Simulation summary

formula & space group & functional & wavenumber of the highest-lying longitudinal polar phonon [cm⁻¹] \\
\hline
In₂Sn₂O₇ & Fd-3m & r²SCAN & 716 \\